First-principles data

1. H2O* → OH* + H* on Mo(110) already carrying 15.2 × 10¹⁴ O adatoms/cm², surface cell area 1.12 nm²: harmonic transition-state theory on r²SCAN+rVV10//rev-vdW-DF2 (remark: the same calculation in rev-vdW-DF2 missed its lab check on clean surfaces' barriers; the surface itself rearranges; the barrier may be too high, as the path starts above the reactants' lowest state; the layer rearranges into a higher form than its reference, and a lower one may exist) log10 k_f(200 °C) in s⁻¹ -33.0, log10 k_f(300 °C) in s⁻¹ -25.1, log10 k_f(400 °C) in s⁻¹ -19.6, log10 k_b (s⁻¹ per site, unit coverages) at 300 °C -16.3
2. the reaction Ru(C2H5)Cp(CO)2* + H* → RuCp(CO)2* + C2H6* on Ru(0001): harmonic transition-state theory on r²SCAN+rVV10//rev-vdW-DF2 (remark: the same calculation in rev-vdW-DF2 missed its lab check on barriers) common logarithm of the rate constant of the forward reaction in s⁻¹ per site, at 200 °C and unit coverages 0.1, common logarithm of the rate constant of the forward reaction in s⁻¹ per site, at 300 °C and unit coverages 2.5, common logarithm of the rate constant of the forward reaction in s⁻¹ per site, at 400 °C and unit coverages 4.1, log10 k_b (s⁻¹ per site, unit coverages) at 300 °C -6.7